clean (110) surface of molybdenum, inhibitor layer of 1-hexene (bound by BuCHCH2 → BuCHCH2*), 0.7 molecules per nm² in a 1.54 nm² surface cell by r2SCAN+rVV10 (remark: another form of the layer is likelier) -> electron work function 4.15 eV
distorted cubic TaN(100), bare, inhibitor layer of butylphosphonic acid (bound by BuPO3H2 → PC4H10O3* + ½ H2), 0.6 molecules per nm² in a 1.54 nm² surface cell by r2SCAN+rVV10 (remark: its electronic state is in doubt; r2SCAN+rVV10's magnetism here may be an artefact) -> electron work function 2.96 eV
TiN (100), bare, full inhibitor layer of p-toluidine (bound by toluidine → C7H8N* + ½ H2), 5.6 molecules per nm² in a 1.78 nm² surface cell by r2SCAN+rVV10 -> electron work function 3.51 eV